Computed values

the bond-breaking step HCHO* → CH2* + oxygen adatom on ruthenium (0001) with a preadsorbed CH2CHCH2 density of 2.9 nm⁻² (lateral cell area: 1.02 nm²) was studied in optB88-vdW//rev-vdW-DF2 (remark: the same calculation in rev-vdW-DF2 missed its lab check on clean surfaces' barriers; any barrier to entering the layer is left out), where its transition-state energy relative to the gas-phase reactant equals -0.67 eV. Within r2SCAN+rVV10//rev-vdW-DF2, SiH3N(CH3)2* → SiH2N(CH3)2* + H* on Co/Si-terminated CoSi(100) with 3.4 preadsorbed CO per nm² (lateral cell area: 1.17 nm²) (remark: the same calculation in rev-vdW-DF2 missed its lab check on clean surfaces' barriers; the slab's lower magnetic state isn't used) is found to have a transition-state energy relative to the gas-phase reactant of -2.42 eV. the SiH4* → SiH3* + H* step on an Rh(111) slab with 2.5 Me-amd per nm² already adsorbed (1.57 nm² cell, Me-amd: N,N'-dimethylacetamidinate) was studied in rev-vdW-DF2 (remark: this method missed its lab check on clean surfaces' barriers; the path may rise further; only an estimate, as no saddle converged), where its transition-state energy relative to the gas-phase reactant equals -0.05 eV. Ta(CH3)3Cl2* → Ta(CH3)2Cl2* + CH3* on H-precovered, Si-terminated TaSi2(10-12) (13.8 H/nm²) (lateral cell area: 1.53 nm²) was studied in RPBE//rev-vdW-DF2 (remark: the surface itself rearranges), where its transition-state energy relative to the gas-phase reactant equals 1.73 eV.